First-principles data

1. Ni5B16 (space group Pmma): r2SCAN elastic stiffness C11 468 GPa, elastic stiffness C12 145 GPa, elastic stiffness C13 148 GPa, elastic stiffness C22 453 GPa, elastic stiffness C23 163 GPa, elastic stiffness C33 446 GPa
2. Sr6Mn3RuO14 (space group Amm2): r²SCAN+U number of electrons in occupied 3d states per Mn atom 4.8, E_F-referenced center of mass of the occupied Mn 3d partial DOS -4.57 eV, number of electrons in occupied 4d states per Ru atom 5.6, E_F-referenced center of mass of the occupied Ru 4d partial DOS -5.16 eV, number of electrons in occupied 2p states per O atom 5.1, E_F-referenced center of mass of the occupied O 2p partial DOS -3.26 eV
3. Li2ThSnBr8 (space group P-1): r²SCAN+rVV10 E(VB) − E(VB−1) 0.84 eV
4. Zr8C5 (space group R-3m): r2SCAN cell volume per atom 16.1 Å^3/atom
5. Na4MgBr6 (space group Cc): r²SCAN+rVV10 Bader partial charge averaged over Na sites 0.88 e, Bader partial charge averaged over Mg sites 1.69 e, Bader partial charge averaged over Br sites -0.87 e
6. Au5Zn2 (space group C2/c): r2SCAN (remark: metallic, and in good metals electrons carry most of the heat) Pugh's ratio B/G 6.04, longitudinal acoustic velocity 3.13 km s⁻¹, transverse speed of sound 1.15 km s⁻¹, Debye sound velocity v_D 1.31 km s⁻¹, Debye temperature 153 K, minimum lattice thermal conductivity 0.46 W/m·K
7. Rh7Ir3 (space group C2/m): r2SCAN (remark: metallic, and in good metals electrons carry most of the heat) Pugh's ratio B/G 1.69, longitudinal acoustic velocity 6.00 km s⁻¹, transverse speed of sound 3.45 km s⁻¹, Debye sound velocity v_D 3.83 km s⁻¹, Debye temperature 475 K, minimum lattice thermal conductivity 1.2 W/m·K
8. BaCa2Ag (space group Immm): r2SCAN g(E_F) 0.92 per eV per atom